Compound  Case  Theory  Remark  Result
a 5-atom Rh cluster on hydroxylated α-Al2O3(0001), with 15.3 bridging OH per nm²  lowest form found, unreacted with the surface  rev-vdW-DF2  the same calculation in r2SCAN+rVV10 missed its lab check  binding energy per atom against isolated adatoms (positive if bound) 2.13 eV; energy to detach one atom as an isolated adatom 3.27 eV; energy per atom relative to the bulk metal 2.61 eV; binding energy per atom against free atoms (positive if bound) 3.50 eV; energy to split into adsorbed clusters of 3 and 2 atoms 4.09 eV
Al_2 supported on CH3-passivated Si(111), every top-layer Si atom capped by a single CH3  most stable configuration found, no reaction with the surface  HSE06+D3(BJ)//r2SCAN+rVV10  the same calculation in r2SCAN+rVV10 missed its lab check  binding energy per atom against isolated adatoms (positive if bound) 0.74 eV; energy to detach one atom as an isolated adatom 1.49 eV; binding energy per atom against free atoms (positive if bound) 1.10 eV
a 5-atom Au cluster on TiN(111), with a full layer of NH in the places of the next N  lowest form found, unreacted with the surface  PBEsol  the same calculation in r2SCAN+rVV10 missed its lab check; a larger cell may hold a lower, longer shape; an idealized termination  binding energy per atom against isolated adatoms (positive if bound) 0.64 eV; energy to detach one atom as an isolated adatom 0.90 eV; energy per atom relative to the bulk metal 1.37 eV; binding energy per atom against free atoms (positive if bound) 2.36 eV; energy to split into adsorbed clusters of 3 and 2 atoms 0.95 eV
Sb_3/α-cristobalite SiO2(101), F coverage 4.9 per nm²  most stable configuration found, no reaction with the surface  PBEsol  the same calculation in r2SCAN+rVV10 missed its lab check  binding energy per atom against isolated adatoms (positive if bound) 2.03 eV; energy to detach one atom as an isolated adatom 2.61 eV; binding energy per atom against free atoms (positive if bound) 2.06 eV